With B3LYP-D4/C-PCM, we obtain for the intermediate in the aqueous cleavage of the Si-H bond of SiH(GeH3)(OH)-H (a cluster model of SiGe) by HF2⁻ (3 further explicit waters, etchant at 1 mol/L, associative path; at this point: adduct) a Si–H distance to the leaving group of 1.485 angstrom, a Si-F bond length (entering group) of 1.833 angstrom and an angle of the new bond relative to the bond to the leaving group of 88 deg.
With B3LYP-D4/C-PCM, we obtain for the intermediate in the aqueous cleavage of the Si-H bond of SiH2(CH3)-H (a cluster model of hydrogen-rich SiC or SiCO) by HF2⁻ (3 further explicit waters, etchant at 1 mol/L, associative path; at this point: adduct) a Si–H distance to the leaving group of 1.579 angstrom, a Si-F bond length (entering group) of 1.948 angstrom and an angle of the new bond relative to the bond to the leaving group of 175 deg.
Calculations on the first transition state in the aqueous oxidation of the Si-H bond of Si(SiH3)2(OH)-H (a cluster model of silicon) by H2SO5 (3 further explicit waters, etchant at 1 mol/L, its parts already together, multistep oxidation; at this point: Si-O forms and 2 H transfers) with B3LYP-D4/C-PCM yield a Si–H distance to the leaving group of 1.479 angstrom, an imaginary frequency magnitude of 36 cm⁻¹, an incipient Si–O bond length of 3.214 angstrom and an entering group–reaction centre–leaving group angle of 78 deg.
Calculations on the gas-phase oxidative addition Ru(COD)(CO)2 + SiH2Cl2 → RuH(SiHCl2)(COD)(CO)2 (cod: 1,5-cyclooctadiene) with ωB97X-D3(BJ) yield a d(Si–H) of the broken bond in the product of 2.51 angstrom, a Mayer bond order (MBO) of the cleaved Si–H bond in the product of 0.06, a newly formed Ru–Si bond distance in the product of 2.34 angstrom, a BO_Mayer(Ru–Si) of the new bond in the product of 0.88, a newly formed Ru–H bond distance in the product of 1.62 angstrom and a BO_Mayer(Ru–H) of the new bond in the product of 0.75.
Calculations on the third transition state in the aqueous cleavage of the Si-H bond of Si-H at a corner of a ten-atom cage cut from silicon and capped with H, as on a (111) face (a cluster model of silicon) by OH⁻ with N(CH3)4⁺ (3 further explicit waters, etchant at 1 mol/L, its parts already together, associative path; at this point: H transfer) with B3LYP-D4/C-PCM yield a Si–H distance to the leaving group of 3.344 angstrom and an imaginary frequency magnitude of 773 cm⁻¹.
With ωB97X-D3(BJ), we obtain for the transition state of the gas-phase silylation NbH3Cp2 + Si2H6 → NbH2(SiH3)Cp2 + SiH4 (singlet path) a d(Si–H) of the forming bond of 1.83 angstrom and a Mayer bond order (MBO) of the Si–H bond being formed of 0.26.
With ωB97X-D3(BJ), we obtain for the gas-phase reaction SiHI2OH + H2O → SiI2(OH)2 + H2 a Si–H bond distance (reacting bond, first reactant) of 1.47 angstrom, a Mayer bond order (MBO) of the reactive Si–H bond in the first reactant of 0.94, a Si partial charge in the first reactant (Hirshfeld scheme) of 0.32 e, an internuclear distance of the reacting H–O bond in the second reactant of 0.96 angstrom and a Mayer bond index for the H-O bond that reacts in the second reactant of 1.00.
With ωB97X-D3(BJ), we obtain for the transition state of the gas-phase protolysis SiH(N(CH3)2)3 + CH3OH → Si(N(CH3)2)3(OCH3) + H2 (singlet path) a breaking Si–H bond length of 1.79 angstrom, an order of the breaking silicon-hydrogen bond from Mayer analysis of 0.54, a breaking H–O bond length of 1.09 angstrom, an order of the breaking hydrogen-oxygen bond from Mayer analysis of 0.58, a d(Si–O) of the forming bond of 1.91 angstrom and a Mayer bond order (MBO) of the Si–O bond being formed of 0.58.